With vdW-DF3-opt1, we obtain for hexagonal lithium disulfide in #194 (under biaxial strain of +1.5% in the (0001) plane) an electron effective mass of 0.54 m_e.

Calculations on monoclinic C3H6O in #14 (under an applied pressure of 3 GPa) with rVV10 (remark: doubtful) yield an electron effective mass of 2.89 m_e.

Calculations on C6Cl6 in P21/c with optB88-vdW yield an electron effective mass of 0.80 m_e.

With HSE06, we obtain for M-niobium pentoxide an electron effective mass of 0.51 m_e. In experiments on Nb2O5 (α), the electron mass is 4 m_e (oxygen-deficient, n-type, Seebeck effect).

With HSE06, we obtain for SnGeSSe in Pm (+2.25% shear strain between [100] and [001]) an electron effective mass of 0.29 m_e.

Calculations on rhombohedral AlGa3O6 (aluminum gallium oxide) in #146 (under biaxial strain of +3% in the (0001) plane) with PBEsol yield an electron effective mass of 0.24 m_e.

Calculations on orthorhombic Ge2N2O in #36 (uniaxial strain ∥ [010]: -2%) with LDA yield an electron effective mass of 0.35 m_e.

Calculations on monoclinic tin monosulfide in #11 (under biaxial strain of +2% in the (001) plane) with rev-vdW-DF2 yield an electron effective mass of 0.22 m_e. Experiment gives unstrained SnS (orthorhombic, Pnma) an electron mass of 0.45 m_e (density-of-states).